Task: estimate the v2-sregTM result for monoclinic ScAg3As2O8 (C2/m, #12) ((100) in-plane biaxial strain of +2.4%, no out-of-plane cell relaxation) (remark: doubtful).
Answer: directional harmonic mean hole mass ⟨1/m_h*⟩⁻¹ 3.994 m_0

Task: estimate the r2SCAN result for monoclinic ScAlN2 (Cm, #8).
Answer: directional harmonic mean hole mass ⟨1/m_h*⟩⁻¹ 0.369 m_0

Q: What does PBEsol give for monoclinic Pb2Cd2SSe3 (Cm, #8)?
A: The directional harmonic mean hole mass ⟨1/m_h*⟩⁻¹ is 0.424 m_0.

Q: What does rSCAN give for rhombohedral Ba2LaSbO6 (R-3, #148) (-1.5% (0001) biaxial strain)?
A: The directional harmonic mean hole mass ⟨1/m_h*⟩⁻¹ is 7.446 m_0, the strain energy is 5.009 meV per atom and the mean biaxial stress (tension positive) is -3.116 GPa.

Q: What does SCAN+rVV10 give for trigonal CdHfN2 (P3m1, #156)?
A: The directional harmonic mean hole mass ⟨1/m_h*⟩⁻¹ is 0.383 m_0.

Q: What does LDA give for rhombohedral Al5PSb4 (R3m, #160) (+1.5% (0001) biaxial strain) (remark: doubtful: the gap is so narrow that the bands may be inverted)?
A: The directional harmonic mean hole mass ⟨1/m_h*⟩⁻¹ is 0.184 m_0.

Task: estimate the PBEsol result for tetragonal Sr3SnHf2O9 (P4/mmm, #123) (external pressure of 1.5 GPa).
Answer: directional harmonic mean hole mass ⟨1/m_h*⟩⁻¹ 1.274 m_0

Q: What does SG4 give for orthorhombic YBO2Se (Cmc21, #36) (remark: doubtful)?
A: The directional harmonic mean hole mass ⟨1/m_h*⟩⁻¹ is 0.676 m_0.

Q: What does MS0 give for CsCl-type CsBr (Pm-3m) (remark: doubtful)?
A: The directional harmonic mean hole mass ⟨1/m_h*⟩⁻¹ is 1.461 m_0.

Task: estimate the AK13 result for trigonal Cd2Hg2SeTe3 (P3m1, #156).
Answer: directional harmonic mean hole mass ⟨1/m_h*⟩⁻¹ 0.192 m_0

Q: What does PBEsol give for BiAs3Se6 (P21/m) (+1.5% biaxial strain in the (001) plane)?
A: The directional harmonic mean hole mass ⟨1/m_h*⟩⁻¹ is 0.536 m_0, the strain energy is 2.360 meV per atom and the mean biaxial stress (tension positive) is 1.078 GPa.

Task: estimate the PBEsol result for LaLuAl2O6 (P4/mmm) (at 12 GPa) (remark: doubtful).
Answer: directional harmonic mean hole mass ⟨1/m_h*⟩⁻¹ 0.842 m_0

Task: estimate the EV93 result for monoclinic NaIn2Br3 (C2/m, #12) (C2 ordering, 50% unlike pairs) (remark: doubtful).
Answer: directional harmonic mean hole mass ⟨1/m_h*⟩⁻¹ 0.730 m_0

Q: What does vdW-DF2 give for rhombohedral KAg2PCl6 (R3, #146) (remark: doubtful)?
A: The directional harmonic mean hole mass ⟨1/m_h*⟩⁻¹ is 2.001 m_0.

Task: estimate the PBEsol result for tetragonal LaScAl2O6 (P4/mmm, #123) (strained +1.5% in shear between [100] and [001]).
Answer: directional harmonic mean hole mass ⟨1/m_h*⟩⁻¹ 0.767 m_0, strain energy 0.910 meV per atom and shearing stress (τ) 1.924 GPa

Q: What does r2SCAN give for orthorhombic BWO (Bi2WO6) (Aea2, #41) ((100) in-plane biaxial strain of +2%, no out-of-plane cell relaxation)?
A: The directional harmonic mean hole mass ⟨1/m_h*⟩⁻¹ is 3.807 m_0, the strain energy is 4.852 meV per atom and the mean biaxial stress (tension positive) is 2.655 GPa.